Ga dangling bond (backed by three N) with added SH near the interface of HfO2 on GaN(0001), 0.7 Å from the HfO2/Ga-face GaN(0001) interface (interface 1), on the GaN side; HISS (remark: one site in one model; the site was built around H, so may be tight; a lower structure may be missing; the passivant also bonds to other atoms; its depth differs with its charge; not checked against measurements); passivation reaction energy (negative if exothermic) exchanging atoms with orthorhombic S8 and H2 molecules (Fermi level at mid-gap of GaN) -0.98 eV; passivation reaction energy (negative if exothermic) from H2S, releasing 1/2 H2 (Fermi level at mid-gap of GaN) -0.48 eV